r²SCAN+D3(BJ) run on corundum-type Ti2O3 in R-3c, (11-20) surface, 5.0 Å film finished: near-Fermi-level density of states (DOS, window half-width ≈ 0.2 eV) = 0.416 states/eV per atom
rMS-RPBEl run on NbPd8, (100) film, approximately 8 Å thick, {110} in cubic notation, with platinum replacing the outermost palladium finished: near-Fermi-level density of states (DOS, window half-width ≈ 0.2 eV) = 1.228 states/eV per atom
r²SCAN+D3(BJ) run on V3Te2 in I4/mmm, sheet, number of layers: 1 finished: near-Fermi-level density of states (DOS, window half-width ≈ 0.2 eV) = 0.692 states/eV per atom
N12 run on LaPtAs in P-6m2 finished: near-Fermi-level density of states (DOS, window half-width ≈ 0.2 eV) = 0.371 states/eV per atom, avg. Fermi velocity vF = 3.409 10⁵ m/s